Computed values

Mg4Ir2SnGe (space group P-6m2) was studied in r2SCAN meta-GGA, where its imaginary part of the interband dielectric function at 0.5 eV equals 6.0, its imaginary part of the interband dielectric function at 0.75 eV equals 13, its imaginary part of the interband dielectric function at 1 eV equals 14, its imaginary part of the interband dielectric function at 1.25 eV equals 17, its imaginary part of the interband dielectric function at 1.5 eV equals 12 and its imaginary part of the interband dielectric function at 2 eV equals 14.

Within r2SCAN meta-GGA, Sc2Rh3Si5 (space group Ibam) is found to have an imaginary part of the interband dielectric function at 3 eV of 15 and an imaginary part of the interband dielectric function at 5 eV of 9.7.

Within r2SCAN meta-GGA, Co4NiRhIr2 (space group P4/mmm, No. 123) is found to have an imaginary part of the interband dielectric function at 0.5 eV of 119, an imaginary part of the interband dielectric function at 0.75 eV of 67, an imaginary part of the interband dielectric function at 1 eV of 46, an imaginary part of the interband dielectric function at 1.25 eV of 40, an imaginary part of the interband dielectric function at 1.5 eV of 34 and an imaginary part of the interband dielectric function at 2 eV of 26.

Ba2Pt4BiSb3 (space group P-4m2) was studied in r2SCAN+rVV10, where its imaginary part of the interband dielectric function at 0.5 eV equals 60, its imaginary part of the interband dielectric function at 0.75 eV equals 33, its imaginary part of the interband dielectric function at 1 eV equals 21, its imaginary part of the interband dielectric function at 1.25 eV equals 25, its imaginary part of the interband dielectric function at 1.5 eV equals 18 and its imaginary part of the interband dielectric function at 2 eV equals 13.

Within r2SCAN meta-GGA, Ti2IrZn5 (space group Pbam, No. 55) is found to have an imaginary part of the interband dielectric function at 3 eV of 12 and an imaginary part of the interband dielectric function at 5 eV of 11.

Within r2SCAN+rVV10, Y4AsTeSe2 (space group P2/m, No. 10) is found to have an imaginary part of the interband dielectric function at 3 eV of 3.9 and an imaginary part of the interband dielectric function at 5 eV of 8.5.

Within r2SCAN meta-GGA, MgZn (space group Cmmm, No. 65) is found to have an imaginary part of the interband dielectric function at 3 eV of 6.8 and an imaginary part of the interband dielectric function at 5 eV of 1.4.

Mn2RuAl (space group F-43m, No. 216) was studied in r2SCAN meta-GGA, where its imaginary part of the interband dielectric function at 0.5 eV equals 27, its imaginary part of the interband dielectric function at 0.75 eV equals 25, its imaginary part of the interband dielectric function at 1 eV equals 22, its imaginary part of the interband dielectric function at 1.25 eV equals 20, its imaginary part of the interband dielectric function at 1.5 eV equals 23 and its imaginary part of the interband dielectric function at 2 eV equals 25.